DFT results

InAl2Sb3 [C2], (100) slab, film thickness 6.7 Å by HSE12 => IP 5.30 eV
Mg4CdTe5 [R3m], (11-20) slab, film thickness 4.6 Å by vdW-DF-C09 => IP 5.88 eV
GeO2 (germania) [C2/m], (001) slab, film thickness 6.0 Å by AM05 => IP 8.25 eV
SrCaSn [F-43m], (110) surface, 8.2 Å film by WC => IP 3.28 eV
BaSr3S4 [P4/mmm], (110) slab, film thickness 15.2 Å by r2SCAN+D3(BJ) => IP 4.50 eV
HgVO3 [P-1], two-dimensional crystal, 2L by r2SCAN+rVV10 => IP 7.90 eV
Rb2SrSn2Se4 [C2/m], (010) slab, film thickness 6.3 Å by r²SCAN => IP 4.54 eV
Zn3S2Se [P31m], (10-10) slab, film thickness 5.8 Å by PBEsol => IP 6.15 eV
GdOCl (gadolinium oxychloride) [P4/nmm], (100) slab, film thickness 5.8 Å by HSE06 => IP 6.37 eV
BiSeBr, Sb substituting for Se in a sheet, 1 in 12 by HSE06 (remark: doubtful) => IP 6.30 eV
LiVTiSe4 [Cm], (010) slab, film thickness 3.5 Å by r²SCAN => IP 5.79 eV
MgV2O2F8 [C2/m], two-dimensional crystal, 1L by rVV10 => IP 9.87 eV
BeZn3S4 [I-42m], (100) slab, film thickness 7.8 Å by HSE06 => IP 6.96 eV
Pb2SSe [P4/nmm], (101) slab, film thickness 12.3 Å by HSE03 => IP 4.81 eV
Pb6Se5Te [P-3m1], (10-10) surface, 3.8 Å film by HSEsol => IP 4.83 eV
Ca2BiF [P21/c], (001) slab, film thickness 13.8 Å by HSE06 => IP 3.66 eV
Li2S (lithium sulfide) [P63/mmc], (11-20) slab, film thickness 5.8 Å by HSE06@PBE => IP 5.74 eV
CuVO3 [Cm], (010) slab, film thickness 11.0 Å by HSE06 => IP 5.08 eV
LiScF4 [I41/a], (001) surface, 7.5 Å film by LDA => IP 9.33 eV
HfTe4 [P4/mcc], (110) surface, 9.2 Å film by WC => IP 4.63 eV
AgNCO [P21/m], sheet, 2 layers by r2SCAN+D4 => IP 7.55 eV
BeZn2Se2Te [P3m1], (11-20) slab, film thickness 6.0 Å by HSE12s => IP 6.27 eV
P2WO8, N on the P site (N_P) in a sheet, site fraction 1/6 by PBEsol (remark: doubtful: the cell isn't fully relaxed) => IP 9.67 eV
Sc4N2Se3 [C2/m], (010) slab, film thickness 5.5 Å by r²SCAN => IP 4.43 eV
Pb4SnSe2Te3 [Imm2], (010) slab, film thickness 12.6 Å by HSE06 => IP 4.62 eV
NaH3O2 [Pbca], two-dimensional crystal, 1L by optB88-vdW => IP 5.99 eV
YSc2N3 [P4/nmm], (100) slab, film thickness 4.9 Å by r²SCAN => IP 3.11 eV
Sb2OS2 (antimony oxysulfide) [Cmc21], (100) slab, film thickness 3.9 Å by PBEsol (remark: doubtful: the cells may differ in a second way, such as a distortion that only some of them made, so their differences needn't come from the stated change) => IP 5.53 eV
Hf2S3Te [C2/m], two-dimensional crystal, 1L by HSE06+D3 => IP 5.41 eV
SrCaHgAs2 [Cmc21], (010) slab, film thickness 17.0 Å by PBEsol => IP 2.70 eV
PbHfO3 (lead hafnate) [R-3], (11-20) slab, film thickness 11.0 Å by PBEsol => IP 5.93 eV
K2W2O7 (potassium ditungstate) [P21/c], (010) slab, film thickness 6.9 Å by PBEsol => IP 5.62 eV